Simulation summary

Compound	Space group	Method	Calculated Eg^dir [eV]
TiSnSiGeO7	P1	GGA-PBEsol	1.664